Simulation summary

At the HSE06 on r2SCAN+rVV10 geometries level, a free-standing (001) film of 8 cation layers cut from polar orthorhombic (Pca21) HfO2 (polar axis c, with 2 H2O taken up on each face and 1 × (H⁺ taken off on the positive face and H⁺ added on the negative face) per 26 Å² cell) (remark: not checked against measurements; rough, as the bare film leaves this phase) shows a cumulative H2O adsorption energy per cell on the initially bare film (negative if energetically favoured) of -4.577 eV. At the transition-state theory on r2SCAN+rVV10 level, AsH3 adsorbed on amorphous SiO2 with 4.1 OH/nm² (at a gas pressure of 10 Pa, in a 1.45 nm² simulation cell) (remark: not checked against measurements; one patch of a glass that a learned potential made; the slab has a lower form) shows a log10 of the equilibrium fractional coverage of the molecular (non-dissociated) precursor state at 250 °C, ignoring its reactions of -7.3. At the RPBE//rev-vdW-DF2 level, the dissociation of NH* into H* and N* on Si-terminated C49 TiSi2(021) (lattice parameters a < c < b) (remark: not checked against measurements) shows a ΔE_r (each adsorbed species calculated separately) of 0.02 eV. At the PBEsol on rescaled r2SCAN geometries level, an excess oxygen atom in a-TiSi (in one cell, at the highest saddle of the easiest endless path, with nearby atoms Si 1.69, Ti 2.00, Ti 2.06 Å away, without zero-point energy) (remark: not checked against measurements; for H in metallic glasses such barriers are mostly above the measured ones; a learned potential made the glass) shows a permeation activation energy (per atom, referenced to gas-phase triplet O2) of -2.01 eV. At the rev-vdW-DF2 level, isolated Hf atom on defective free-standing ML 1H-NbS2 (one V_S, upper S sublayer) (landing site when arriving from above) (remark: the same calculation in r2SCAN+rVV10 missed its lab check) shows a h above the central plane of the sheet of 2.18 Å. According to r2SCAN, W on Zr's site in monoclinic ZrO2 [P21/c] (net spin 1 μB at charge +1 and 2 μB at charge 0) (remark: this method missed its lab check) has a (+/0) donor level above the valence band of 2.87 eV and a (+/0) donor level below the conduction band of 1.28 eV. According to HSE06 on r2SCAN geometries, In on Si's site at the 90° Shockley partial in Si [Fd-3m] (Burgers vector 1/6⟨112⟩, line along ⟨110⟩, glide plane (111), core structure: glide set, with the single-period reconstruction, one defect per 15.4 Å of line) (remark: not checked against measurements) has a lowest-formation-energy charge state in the dislocation core, E_F at midgap of -1 e, an equilibrium charge state q in the bulk for E_F = E_VBM + E_g/2 of -1 e, a (+1/-1) transition level above the bulk valence band maximum for the defect at the dislocation core of 0.17 eV and a 0/-1 charge-state transition energy in the bulk crystal, away from the dislocation, referenced to the bulk valence band edge of 0.13 eV. According to DD-r2SCAN, an As-on-In antisite defect in CuAu-I ordered GaInAs2 (M_tot = 0 μ_B at q = +2, M_tot = 1 μ_B at q = +1) (remark: such barriers missed their lab check, and real ones can be far lower) has a classical electron-capture energy barrier from the crossing of the configuration-coordinate curves, initial charge +2 of 0.03 eV, a Marcus electron-capture barrier, q = +2 of 0.03 eV, a classical barrier to hole trapping by the defect in charge state +1, from configuration-coordinate curves of 0.04 eV and a Marcus barrier for valence-band hole capture by the +1 charge state of 0.04 eV. At the LAK on r2SCAN geometries level, an In atom (bonded to 5 O; to 6 O without the defect; 3.70 Å from the defect) at interstitial H (charge +1; as a hydroxyl; nearest metals Ga at 2.4 Å, In at 2.5 Å, Ga at 2.7 Å, Ga at 2.8 Å and In at 3.2 Å) in a-InGaZnO (In:Ga:Zn = 2:2:1) (remark: such values missed their lab check, which had only other elements; a learned potential made the glass) shows a QCC C_Q for In-115 of -214 MHz. According to ωB97M-V/SMD//B3LYP-D4 with 12 explicit outer waters and a learned potential's vibrations, the aqueous conversion of [WO3(H3SiO4)]⁻ (tetrahedral, singlet, ligand bound by 1 O, protonated at O ×3) to [WO2(H3SiO4)(OH)2(H2O)]⁻ (octahedral, singlet, ligand bound by 1 O, protonated at O ×3) (balanced by liquid water; ligand, in any protonation state: silicate) (remark: not checked against measurements; unsure by about 10 kJ/mol) has a ΔG° at 25 °C of 4.0 kJ/mol. According to r2SCAN on r2SCAN+rVV10 geometries, an isolated slab with 6 metal-atom layers built from bulk P42/nmc Hf0.5Zr0.5O2 in the (001) orientation (indices in the a, b, c = 3.6, 3.6, 5.2 Å setting, Hf/Zr alternating plane by plane, after adsorption of 1 HCl per side per 26 Å² cell) (remark: not checked against measurements) has an energy of the uncleaved crystal above the bulk monoclinic phase (space group P21/c) of 113.7 meV per cation. According to r2SCAN with HSE06 band edges, substitutional Re on the In site in GaInZnO4 [#160] (remark: a further charge may be stable) has a highest stable defect charge state of 4 e and a lowest stable defect charge state of 0.00 e.